First-principles data

## low-density amorphous structure of InGaZnO4 at 4.75 grams per cubic centimetre, O atom (bonded to 1 In, 1 Ga and 1 Zn at 1.80 to 2.02 Å), defect-free, quenched sample 5
LAK on r2SCAN geometries results
remark: such values missed their lab check; a learned potential made the glass
quadrupole coupling C_Q of ¹⁷O: 4.34 MHz